Computed values

InP(100)-(2×2), ending in P dimers with one H each, etch step *PH + HF(g) → F (on 2 In) + *PH-H (HF splitting its H-F bond), surface area of 1.39 nm² per cell by transition-state theory on rev-vdW-DF2//r2SCAN+rVV10 (remark: not checked against measurements) => log10 of the rate per vacant site in s⁻¹ for barrier crossing from the gas phase, 1 Torr and 25 °C -1.2, log10 of the rate per vacant site in s⁻¹ for barrier crossing from the gas phase, 1 Torr and 250 °C 0.5, log10 of the rate per vacant site in s⁻¹ for barrier crossing from the gas phase, 1 Torr and 600 °C 1.5, common logarithm of the elementary-step rate constant in s⁻¹ at 25 °C, referenced to the adsorbed state 2.8, common logarithm of the elementary-step rate constant in s⁻¹ at 250 °C, referenced to the adsorbed state 6.6, common logarithm of the elementary-step rate constant in s⁻¹ at 600 °C, referenced to the adsorbed state 8.5
β-Si3N4(0001) with 6.0 NH2 and 6.0 NH per nm², etch step (*N)2(*NH)Si(SH) + H2O(g) → (*N)2(*NH)Si(OH) + H2S(g) (H2O replacing SH), 1.50 nm² cell by transition-state theory on HSE06-D3(BJ)//r2SCAN+rVV10 with a CCSD(T) cluster correction (remark: r2SCAN+rVV10 missed its lab check on barriers; a higher saddle may lie on the way) => base-10 logarithm of the reaction rate in s⁻¹ per unoccupied site, starting from the gaseous reactant at 1 Torr and 25 °C -25.4, base-10 logarithm of the reaction rate in s⁻¹ per unoccupied site, starting from the gaseous reactant at 1 Torr and 250 °C -13.7, base-10 logarithm of the reaction rate in s⁻¹ per unoccupied site, starting from the gaseous reactant at 1 Torr and 600 °C -7.4, decadic logarithm of the barrier-crossing rate constant in s⁻¹ from the adsorbed state at 25 °C -20.9, decadic logarithm of the barrier-crossing rate constant in s⁻¹ from the adsorbed state at 250 °C -7.0, decadic logarithm of the barrier-crossing rate constant in s⁻¹ from the adsorbed state at 600 °C 0.3
Ge(110):Cl, reaction H(g) + Cl* → HCl(g) (abstraction by a radical) at a surface Ge atom, A = 1.36 nm² per surface cell by transition-state theory on HSE06-D3(BJ)//r2SCAN+rVV10 with a ωB97M-V cluster correction (remark: r2SCAN+rVV10 missed its lab check on barriers; includes the strain of a crowded layer) => log₁₀ of the rate of crossing the barrier from the gas, per free site, in s⁻¹, at p = 1 Torr and T = 300 °C 4.3, log₁₀ of the rate of crossing the barrier from the gas, per free site, in s⁻¹, at p = 1 Torr and T = 400 °C 4.6, log₁₀ of the rate of crossing the barrier from the gas, per free site, in s⁻¹, at p = 1 Torr and T = 500 °C 4.8
fluorinated ($\bar{1}$11) surface of monoclinic HfO$_{2}$ with 18.3 F atoms per nm², ligand transfer F* + Si(CH3)4 → CH3* + SiF(CH3)3, which hands CH3 to a top Hf atom (originally bonded to 5 F and 3 O), surface area of 1.31 nm² per cell by transition-state theory on RPBE//r2SCAN+rVV10 (remark: r2SCAN+rVV10 missed its lab check on barriers; a higher saddle may lie on the way; other bonds change too; the products lie above the transition state; the starting site has a lower form; the surface is metastable, as it has a lower form) => log10 of the rate per vacant site in s⁻¹ for barrier crossing from the gas phase, 1 Torr and 150 °C -35.1, log10 of the rate per vacant site in s⁻¹ for barrier crossing from the gas phase, 1 Torr and 250 °C -28.3, log10 of the rate per vacant site in s⁻¹ for barrier crossing from the gas phase, 1 Torr and 350 °C -23.7
H-terminated Si(100)-(2×1) (one H per dimer atom), etch step (*Si)2(*SiH)SiH + HCl(g) → (*Si)2SiHCl + *SiH2 (HCl breaking the Si-Si dimer bond; biaxially strained by -2%), simulation cell of 1.14 nm² by transition-state theory on r2SCAN+rVV10 (remark: this method missed its lab check on barriers) => base-10 logarithm of the reaction rate in s⁻¹ per unoccupied site, starting from the gaseous reactant at 1 Torr and 25 °C -16.9, base-10 logarithm of the reaction rate in s⁻¹ per unoccupied site, starting from the gaseous reactant at 1 Torr and 250 °C -8.3, base-10 logarithm of the reaction rate in s⁻¹ per unoccupied site, starting from the gaseous reactant at 1 Torr and 600 °C -3.5, decadic logarithm of the barrier-crossing rate constant in s⁻¹ from the adsorbed state at 25 °C -10.3
alpha-cristobalite SiO$_{2}$ (101) surface, single silanol coverage 4.9 /nm², reaction O-SiMe2(NMe2)* + O3 → O-SiMe(NMe2)(CH2-OOOH)* (oxidant's insertion; following O-H* + SiMe2(NMe2)2 → O-SiMe2(NMe2)* + HNMe2; the grafted Si is bonded to one O of the surface), A = 1.63 nm² per surface cell by transition-state theory on RPBE//r2SCAN+rVV10 (remark: not checked against measurements; one determinant describes ozone poorly) => log₁₀ of the rate of crossing the barrier from the gas, per free site, in s⁻¹, at p = 1 Torr and T = 100 °C -9.6, log₁₀ of the rate of crossing the barrier from the gas, per free site, in s⁻¹, at p = 1 Torr and T = 200 °C -7.0, log₁₀ of the rate of crossing the barrier from the gas, per free site, in s⁻¹, at p = 1 Torr and T = 300 °C -5.4, log₁₀ of the rate of crossing the barrier from the gas, per free site, in s⁻¹, at p = 1 Torr and T = 400 °C -4.2
otherwise H-terminated Si(001)-(2×1), reaction PH3(g) → PH2* + H* (dissociative adsorption) at the two atoms of one dimer (bare Ge and bare Ge), A = 2.36 nm² per surface cell by transition-state theory on ωB97M-V//r2SCAN+rVV10 (remark: r2SCAN+rVV10 missed its lab check on barriers) => log₁₀ of the rate of crossing the barrier from the gas, per free site, in s⁻¹, at p = 1 Torr and T = 400 °C 1.5, log₁₀ of the rate of crossing the barrier from the gas, per free site, in s⁻¹, at p = 1 Torr and T = 600 °C 1.7, log₁₀ of the rate of crossing the barrier from the gas, per free site, in s⁻¹, at p = 1 Torr and T = 800 °C 1.9, log₁₀ of the rate of crossing the barrier from the gas, per free site, in s⁻¹, at p = 1 Torr and T = 1000 °C 2.1, log k (base 10, s⁻¹) referenced to the adsorbed state, T = 400 °C 5.0, log k (base 10, s⁻¹) referenced to the adsorbed state, T = 600 °C 6.6
H-covered GaN(0001)-2×2 with N adatoms, reaction Al(CH3)3(g) + H* → Al(CH3)2* + CH4(g) (exchange with a surface group; the molecule's C atom bonds to the surface group's H atom, and the rest of the molecule stays on the surface) at a surface N adatom, 1.05 nm² cell by transition-state theory on HSE06-D3(BJ)//r2SCAN+rVV10 (remark: not checked against measurements; a lower path may exist) => log₁₀ of the rate of crossing the barrier from the gas, per free site, in s⁻¹, at p = 1 Torr and T = 700 °C 1.4, log₁₀ of the rate of crossing the barrier from the gas, per free site, in s⁻¹, at p = 1 Torr and T = 900 °C 1.3, log₁₀ of the rate of crossing the barrier from the gas, per free site, in s⁻¹, at p = 1 Torr and T = 1100 °C 1.3, log k (base 10, s⁻¹) referenced to the adsorbed state, T = 700 °C 7.9, log k (base 10, s⁻¹) referenced to the adsorbed state, T = 900 °C 8.7, log k (base 10, s⁻¹) referenced to the adsorbed state, T = 1100 °C 9.3
bare a-InGaZnO$_{4}$, etch step PF3(g) → F (on 1 In and 1 Zn) + PF2 (on 1 O) (PF3 breaking its P-F bond), simulation cell of 1.16 nm² by transition-state theory on rev-vdW-DF2//r2SCAN+rVV10 (remark: not checked against measurements; one patch of a glass that a learned potential made) => base-10 logarithm of the reaction rate in s⁻¹ per unoccupied site, starting from the gaseous reactant at 1 Torr and 25 °C 2.4, base-10 logarithm of the reaction rate in s⁻¹ per unoccupied site, starting from the gaseous reactant at 1 Torr and 250 °C 1.6, base-10 logarithm of the reaction rate in s⁻¹ per unoccupied site, starting from the gaseous reactant at 1 Torr and 600 °C 1.3, decadic logarithm of the barrier-crossing rate constant in s⁻¹ from the adsorbed state at 25 °C 4.7, decadic logarithm of the barrier-crossing rate constant in s⁻¹ from the adsorbed state at 250 °C 7.5, decadic logarithm of the barrier-crossing rate constant in s⁻¹ from the adsorbed state at 600 °C 9.0
hydrogen-covered Si$_{0.75}$Ge$_{0.25}$ (001) surface with 2×1 periodicity, apart from the reaction site, with in-plane lattice constrained to silicon (ε = −1.0%), reaction Ge2H6(g) → GeH3* + GeH3* (dissociative adsorption) at the two atoms of one dimer (bare Ge and bare Ge), A = 2.36 nm² per surface cell by transition-state theory on rev-vdW-DF2//r2SCAN+rVV10 (remark: r2SCAN+rVV10 missed its lab check on barriers; one random arrangement of the alloy) => log₁₀ of the rate of crossing the barrier from the gas, per free site, in s⁻¹, at p = 1 Torr and T = 400 °C -1.5, log₁₀ of the rate of crossing the barrier from the gas, per free site, in s⁻¹, at p = 1 Torr and T = 600 °C -0.7, log₁₀ of the rate of crossing the barrier from the gas, per free site, in s⁻¹, at p = 1 Torr and T = 800 °C -0.1, log₁₀ of the rate of crossing the barrier from the gas, per free site, in s⁻¹, at p = 1 Torr and T = 1000 °C 0.3, log k (base 10, s⁻¹) referenced to the adsorbed state, T = 400 °C 6.3, log k (base 10, s⁻¹) referenced to the adsorbed state, T = 600 °C 7.8
LaF$_{3}$(0001) surface, ligand transfer F* + SiCl4 → Cl* + SiFCl3, which hands Cl to a top La atom (originally bonded to 9 F; already with 1 Cl in place of as many F), surface area of 1.33 nm² per cell by transition-state theory on rev-vdW-DF2//r2SCAN+rVV10 (remark: r2SCAN+rVV10 missed its lab check on barriers; other bonds change too; the barrier may be largely the molecule's release from another site) => log10 of the rate per vacant site in s⁻¹ for barrier crossing from the gas phase, 1 Torr and 150 °C 0.1, log10 of the rate per vacant site in s⁻¹ for barrier crossing from the gas phase, 1 Torr and 250 °C 0.3, log10 of the rate per vacant site in s⁻¹ for barrier crossing from the gas phase, 1 Torr and 350 °C 0.5, common logarithm of the elementary-step rate constant in s⁻¹ at 150 °C, referenced to the adsorbed state 6.0, common logarithm of the elementary-step rate constant in s⁻¹ at 250 °C, referenced to the adsorbed state 7.1, common logarithm of the elementary-step rate constant in s⁻¹ at 350 °C, referenced to the adsorbed state 7.9
HfF$_{4}$(100) surface, ligand transfer F* + HCl → Cl* + HF, which hands Cl to a top Hf atom (originally bonded to 6 F), surface area of 1.52 nm² per cell by transition-state theory on r2SCAN+rVV10 (remark: this method missed its lab check on barriers; the products lie above the transition state) => log10 of the rate per vacant site in s⁻¹ for barrier crossing from the gas phase, 1 Torr and 150 °C 3.8, log10 of the rate per vacant site in s⁻¹ for barrier crossing from the gas phase, 1 Torr and 250 °C 3.5, log10 of the rate per vacant site in s⁻¹ for barrier crossing from the gas phase, 1 Torr and 350 °C 3.3, common logarithm of the elementary-step rate constant in s⁻¹ at 150 °C, referenced to the adsorbed state 6.3, common logarithm of the elementary-step rate constant in s⁻¹ at 250 °C, referenced to the adsorbed state 7.6, common logarithm of the elementary-step rate constant in s⁻¹ at 350 °C, referenced to the adsorbed state 8.4
otherwise H-terminated 4H-SiC(0001) with bilayer steps, reaction SiH4(g) → SiH3* + H* (dissociative adsorption; SiH3 goes to the C atom and H to the Si atom) at an atom of a step's edge and a top atom bonded to it (bare C and bare Si), A = 2.62 nm² per surface cell by transition-state theory on r2SCAN+rVV10 (remark: this method missed its lab check on barriers) => log₁₀ of the rate of crossing the barrier from the gas, per free site, in s⁻¹, at p = 1 Torr and T = 1100 °C 3.2, log₁₀ of the rate of crossing the barrier from the gas, per free site, in s⁻¹, at p = 1 Torr and T = 1350 °C 3.1, log₁₀ of the rate of crossing the barrier from the gas, per free site, in s⁻¹, at p = 1 Torr and T = 1600 °C 3.1, log k (base 10, s⁻¹) referenced to the adsorbed state, T = 1100 °C 10.8
AlN(10$\bar{1}$0) terminated by Al–NH$_{2}$ and N–H groups (one per surface Al and N, respectively), reaction N-AlMe2* + NH2 → N-AlMe(CH2)* + NH3 (hydrogen abstraction by a radical; following N-H* + AlMe3 → N-AlMe2* + CH4; the grafted Al is bonded to one N and one NH2 of the surface), in-plane supercell area of 0.93 nm² by transition-state theory on HSE06-D3(BJ)//r2SCAN+rVV10 (remark: not checked against measurements) => base-10 logarithm of the forward reaction rate (s⁻¹ per vacant site) for the gaseous reactant at 1 Torr and 100 °C 2.9, base-10 logarithm of the forward reaction rate (s⁻¹ per vacant site) for the gaseous reactant at 1 Torr and 200 °C 2.9, base-10 logarithm of the forward reaction rate (s⁻¹ per vacant site) for the gaseous reactant at 1 Torr and 300 °C 3.0, base-10 logarithm of the forward reaction rate (s⁻¹ per vacant site) for the gaseous reactant at 1 Torr and 400 °C 3.1, decadic logarithm of the unimolecular rate constant (s⁻¹) for reaction of the adsorbed complex at 100 °C 9.4, decadic logarithm of the unimolecular rate constant (s⁻¹) for reaction of the adsorbed complex at 200 °C 9.7
bare Pt(111), etch step CHF3(g) → CHF2 (on 1 Pt) + F (on 1 Pt) (CHF3 breaking its C-F bond), 1.07 nm² cell by transition-state theory on RPBE//r2SCAN+rVV10 (remark: not checked against measurements; its electronic state is in doubt) => log10 of the rate per vacant site in s⁻¹ for barrier crossing from the gas phase, 1 Torr and 25 °C -40.9, log10 of the rate per vacant site in s⁻¹ for barrier crossing from the gas phase, 1 Torr and 250 °C -22.1, log10 of the rate per vacant site in s⁻¹ for barrier crossing from the gas phase, 1 Torr and 600 °C -11.8
clean mixed-dimer GaP(001)-(2×4) surface, reaction SiH4(g) → SiH3* + H* (dissociative adsorption; SiH3 goes to the P atom and H to the Ga atom) at the two atoms of one dimer (bare Ga and bare P), A = 2.36 nm² per surface cell by transition-state theory on HSE06-D3(BJ)//r2SCAN+rVV10 (remark: r2SCAN+rVV10 missed its lab check on barriers) => log₁₀ of the rate of crossing the barrier from the gas, per free site, in s⁻¹, at p = 1 Torr and T = 400 °C 0.4, log₁₀ of the rate of crossing the barrier from the gas, per free site, in s⁻¹, at p = 1 Torr and T = 550 °C 0.9, log₁₀ of the rate of crossing the barrier from the gas, per free site, in s⁻¹, at p = 1 Torr and T = 700 °C 1.3, log k (base 10, s⁻¹) referenced to the adsorbed state, T = 400 °C 7.5, log k (base 10, s⁻¹) referenced to the adsorbed state, T = 550 °C 8.3, log k (base 10, s⁻¹) referenced to the adsorbed state, T = 700 °C 8.8